| compound | system | functional | remark | film energy relative to the polar orthorhombic phase (Pca2_1) film [meV per formula unit] |
|---|---|---|---|---|
| tetragonal (P42/nmc) HfO<sub>2</sub> with uncompensated O vacancies on 1.56% of the O sites | in its most stable orientation for a coherent match to the (001) plane of the polar polymorph under 0% biaxial strain, Hf<sub>32</sub>O<sub>63</sub> supercell | GGA-PBEsol | the same calculation in r2SCAN+rVV10 missed its lab check | 78.1 |
| HfO<sub>2</sub>:(La,Ta) in the polar Pca2₁ phase, on 6.25% and 6.25% of cation sites respectively | epitaxial constraint: polar phase (001), biaxial strain -2%, orientation of lowest energy for this phase, 1 SQS, Hf<sub>28</sub>La<sub>2</sub>Ta<sub>2</sub>O<sub>64</sub> | r2SCAN+rVV10 | not checked against measurements | -23.0 |
| P21/c monoclinic phase of Hf<sub>0.5</sub>Zr<sub>0.5</sub>O<sub>2</sub> with Sn dopants occupying 6.25% of cation sites | epitaxial constraint: polar phase (001), biaxial strain -2%, orientation of lowest energy for this phase, 1 SQS, Hf<sub>15</sub>Zr<sub>15</sub>Sn<sub>2</sub>O<sub>64</sub> | r²SCAN | not checked against measurements | -43.5 |
| P42/nmc tetragonal modification of ZrO<sub>2</sub> | polar-phase (011) in-plane lattice, ε<sub>∥</sub> = +1%, this phase in its lowest-energy epitaxial orientation | r2SCAN+rVV10 | this method missed its lab check | 38.0 |